Computed values

According to LAK on r²SCAN geometries, a Zn atom (bonded to 4 O; 3.23 Å from the defect) at an O vacancy (charge 0; the missing O was bonded to 3 In and 1 Zn; nearest metals Zn at 1.6 Å, In at 2.1 Å, In at 2.3 Å, In at 2.8 Å and In at 2.9 Å) in amorphous InGaZnO_x (In/Ga/Zn molar ratio 5/1/6) (remark: such values missed their lab check; a learned potential made the glass; the sign means little, as η is near 1) has a quadrupole coupling C_Q of ⁶⁷Zn of 17.5 MHz.